compound  space group  theory  result
trigonal WMo$_2$Te$_2$Se$_4$  P3m1, #156  r2SCAN+rVV10  electron density of states mass 2.2 m_e; effective density of conduction states at 300 K 8e+19 per cm³; distance to the next conduction band 0.01 eV; hole mass 0.87 m_e; hole density of states mass 1.7 m_e; effective density of valence states at 300 K 5.5e+19 per cm³
orthorhombic Ag$_2$SnSe$_3$  Fdd2, #43  r2SCAN+rVV10  electron density of states mass 0.14 m_e; effective density of conduction states at 300 K 1.3e+18 per cm³; distance to the next conduction band 0.89 eV; hole mass 1.1 m_e; hole density of states mass 1.8 m_e; effective density of valence states at 300 K 6e+19 per cm³
tetragonal CsKMgF$_4$  I4mm, #107  DFT (r2SCAN)  electron density of states mass 0.57 m_e; effective density of conduction states at 300 K 1.1e+19 per cm³; distance to the next conduction band 1.25 eV; hole mass 2.6 m_e; hole density of states mass 6.7 m_e; effective density of valence states at 300 K 4.4e+20 per cm³
Sr3Al2HfO8  P-3m1  DFT (r2SCAN)  electron density of states mass 0.47 m_e; effective density of conduction states at 300 K 8e+18 per cm³; distance to the next conduction band 0.60 eV; hole mass 5.7 m_e; hole density of states mass 7.6 m_e; effective density of valence states at 300 K 5.3e+20 per cm³
monoclinic Sr$_3$BiMn$_2$Ti$_2$O$_{12}$  C2/m, #12  r2SCAN+U  electron density of states mass 5.0 m_e; effective density of conduction states at 300 K 2.8e+20 per cm³; distance to the next conduction band of its spin 0.01 eV; hole mass 1.2 m_e; hole density of states mass 3.7 m_e; effective density of valence states at 300 K 1.8e+20 per cm³
trigonal RaSr$_2$As$_2$  P$\bar{3}$m1, #164  r2SCAN+rVV10  electron density of states mass 1.5 m_e; effective density of conduction states at 300 K 4.6e+19 per cm³; distance to the next conduction band 0.89 eV; hole mass 1.4 m_e; hole density of states mass 4.3 m_e; effective density of valence states at 300 K 2.3e+20 per cm³
C13H9ClOS  P21  r2SCAN+rVV10  electron density of states mass 2.3 m_e; effective density of conduction states at 300 K 8.5e+19 per cm³; distance to the next conduction band 0.08 eV; hole mass 3.6 m_e; hole density of states mass 6.7 m_e; effective density of valence states at 300 K 4.3e+20 per cm³
monoclinic Cm$_2$Br$_3$  C2/m, #12  r2SCAN+rVV10  electron density of states mass 5.7 m_e; effective density of conduction states at 300 K 3.4e+20 per cm³; distance to the next conduction band of its spin 0.10 eV; hole mass 5.4 m_e; hole density of states mass 6.3 m_e; effective density of valence states at 300 K 4e+20 per cm³
monoclinic AgCrHfS$_4$  P2, #3  DFT (r2SCAN)  electron density of states mass 1.8 m_e; effective density of conduction states at 300 K 5.8e+19 per cm³; distance to the next conduction band of its spin 0.05 eV; hole mass 0.81 m_e; hole density of states mass 1.4 m_e; effective density of valence states at 300 K 4.3e+19 per cm³
SnO(SeO3)  Ima2  DFT (r2SCAN)  electron density of states mass 0.75 m_e; effective density of conduction states at 300 K 1.6e+19 per cm³; distance to the next conduction band 1.59 eV; hole mass 2.0 m_e; hole density of states mass 5.9 m_e; effective density of valence states at 300 K 3.6e+20 per cm³
BaAgScSeS2  Cmcm  DFT (r2SCAN)  electron density of states mass 1.2 m_e; effective density of conduction states at 300 K 3.5e+19 per cm³; distance to the next conduction band 0.08 eV; hole mass 0.84 m_e; hole density of states mass 1.1 m_e; effective density of valence states at 300 K 2.9e+19 per cm³
monoclinic C$_7$H$_6$N$_4$  P2$_1$/c, #14  r2SCAN+rVV10  electron density of states mass 5.0 m_e; effective density of conduction states at 300 K 2.8e+20 per cm³; distance to the next conduction band 0.00 eV; hole mass 3.7 m_e; hole density of states mass 7.1 m_e; effective density of valence states at 300 K 4.8e+20 per cm³
NaPaOSe2  Cmcm  DFT (r2SCAN)  electron density of states mass 7.6 m_e; effective density of conduction states at 300 K 5.3e+20 per cm³; distance to the next conduction band 0.00 eV; hole mass 1.0 m_e; hole density of states mass 1.6 m_e; effective density of valence states at 300 K 4.9e+19 per cm³
hexagonal RbCa(CO$_3$)F  P$\bar{6}$2m, #189  DFT (r2SCAN)  electron density of states mass 0.60 m_e; effective density of conduction states at 300 K 1.2e+19 per cm³; distance to the next conduction band 0.83 eV; hole mass 6.5 m_e; hole density of states mass 7.3 m_e; effective density of valence states at 300 K 5e+20 per cm³
orthorhombic Na$_2$GeOSe$_2$  Cmc2$_1$, #36  DFT (r2SCAN)  electron density of states mass 0.36 m_e; effective density of conduction states at 300 K 5.5e+18 per cm³; distance to the next conduction band 1.71 eV; hole mass 1.5 m_e; hole density of states mass 1.4 m_e; effective density of valence states at 300 K 4.3e+19 per cm³
orthorhombic MnF$_2$  Pbcn, #60  r2SCAN+U  electron density of states mass 0.52 m_e; effective density of conduction states at 300 K 9.4e+18 per cm³; distance to the next conduction band of its spin 1.83 eV; hole mass 9.7 m_e; hole density of states mass 15 m_e; effective density of valence states at 300 K 1.5e+21 per cm³
orthorhombic Ba$_5$(BO$_3$)$_3$Br  C222$_1$, #20  DFT (r2SCAN)  electron density of states mass 0.60 m_e; effective density of conduction states at 300 K 1.2e+19 per cm³; distance to the next conduction band 0.53 eV; hole mass 4.6 m_e; hole density of states mass 4.6 m_e; effective density of valence states at 300 K 2.5e+20 per cm³
monoclinic BaTiF$_5$  C2/c, #15  r2SCAN+U  electron density of states mass 24 m_e; effective density of conduction states at 300 K 3e+21 per cm³; distance to the next conduction band of its spin 0.06 eV; hole density of states mass 32 m_e; effective density of valence states at 300 K 4.5e+21 per cm³
monoclinic K$_3$Ca$_2$IrO$_6$  C2/m, #12  DFT (r2SCAN)  electron density of states mass 16 m_e; effective density of conduction states at 300 K 1.6e+21 per cm³; distance to the next conduction band of its spin 0.00 eV; hole mass 15 m_e; hole density of states mass 16 m_e; effective density of valence states at 300 K 1.6e+21 per cm³
Dion–Jacobson layered perovskite RbCa$_2$Ta$_3$O$_{10}$  -  DFT (r2SCAN)  electron density of states mass 0.88 m_e; effective density of conduction states at 300 K 2.1e+19 per cm³; distance to the next conduction band 0.25 eV; hole mass 3.4 m_e; hole density of states mass 9.7 m_e; effective density of valence states at 300 K 7.6e+20 per cm³
orthorhombic Sr$_2$MgN$_2$  Ibam, #72  DFT (r2SCAN)  electron density of states mass 0.47 m_e; effective density of conduction states at 300 K 8.2e+18 per cm³; distance to the next conduction band 0.95 eV; hole mass 0.75 m_e; hole density of states mass 0.80 m_e; effective density of valence states at 300 K 1.8e+19 per cm³
orthorhombic Gd$_2$HfO$_5$  Pnma, #62  DFT (r2SCAN)  electron density of states mass 0.58 m_e; effective density of conduction states at 300 K 1.1e+19 per cm³; distance to the next conduction band of its spin 0.27 eV; hole mass 8.1 m_e; hole density of states mass 10 m_e; effective density of valence states at 300 K 7.9e+20 per cm³
orthorhombic Cs$_2$Mn$_3$S$_4$  C222, #21  r2SCAN+rVV10  electron density of states mass 1.9 m_e; effective density of conduction states at 300 K 6.6e+19 per cm³; distance to the next conduction band of its spin 0.15 eV; distance to the conduction bottom of the other spin 0.17 eV; hole mass 1.9 m_e; hole density of states mass 1.7 m_e
trigonal Sc$_2$GaF$_9$  P$\bar{3}$m1, #164  DFT (r2SCAN)  electron density of states mass 16 m_e; effective density of conduction states at 300 K 1.7e+21 per cm³; distance to the next conduction band 0.00 eV; hole mass 3.9 m_e; hole density of states mass 17 m_e; effective density of valence states at 300 K 1.7e+21 per cm³
orthorhombic NiPdPt$_2$O$_6$  Cmmm, #65  r2SCAN+U  electron density of states mass 4.4 m_e; effective density of conduction states at 300 K 2.3e+20 per cm³; distance to the next conduction band of its spin 0.02 eV; hole mass 1.5 m_e; hole density of states mass 5.1 m_e; effective density of valence states at 300 K 2.9e+20 per cm³
monoclinic CaFeO$_2$Cl  C2/m, #12  r2SCAN+U  electron density of states mass 16 m_e; effective density of conduction states at 300 K 1.6e+21 per cm³; distance to the next conduction band of its spin 0.02 eV; hole mass 30 m_e; hole density of states mass 15 m_e; effective density of valence states at 300 K 1.5e+21 per cm³
orthorhombic GeS$_2$F$_{12}$  Pnnm, #58  r2SCAN+rVV10  electron density of states mass 6.5 m_e; effective density of conduction states at 300 K 4.1e+20 per cm³; distance to the next conduction band 0.00 eV; hole mass 3.5 m_e; hole density of states mass 6.1 m_e; effective density of valence states at 300 K 3.8e+20 per cm³
MnSO4·H2O  C2/c  r2SCAN+U  electron density of states mass 0.52 m_e; effective density of conduction states at 300 K 9.3e+18 per cm³; distance to the next conduction band of its spin 0.41 eV; hole mass 3.9 m_e; hole density of states mass 3.9 m_e; effective density of valence states at 300 K 1.9e+20 per cm³
hexagonal K$_6$CdTe$_4$  P6$_3$mc, #186  r2SCAN+rVV10  electron density of states mass 0.31 m_e; effective density of conduction states at 300 K 4.4e+18 per cm³; distance to the next conduction band 0.94 eV; hole mass 1.1 m_e; hole density of states mass 1.5 m_e; effective density of valence states at 300 K 4.5e+19 per cm³
Yb-211 (BaYb$_2$CuO$_5$)  -  DFT (r2SCAN)  electron density of states mass 14 m_e; effective density of conduction states at 300 K 1.3e+21 per cm³; distance to the next conduction band of its spin 0.00 eV; hole mass 1.9 m_e; hole density of states mass 2.7 m_e; effective density of valence states at 300 K 1.1e+20 per cm³
C8H4O8Pb2  P-1  r2SCAN+rVV10  electron density of states mass 2.4 m_e; effective density of conduction states at 300 K 9.5e+19 per cm³; distance to the next conduction band 0.24 eV; hole mass 3.4 m_e; hole density of states mass 5.4 m_e; effective density of valence states at 300 K 3.2e+20 per cm³
triclinic C$_{11}$H$_9$N$_5$S  P$\bar{1}$, #2  r2SCAN+rVV10  electron density of states mass 11 m_e; effective density of conduction states at 300 K 9.5e+20 per cm³; distance to the next conduction band 0.19 eV; hole mass 12 m_e; hole density of states mass 10 m_e; effective density of valence states at 300 K 8e+20 per cm³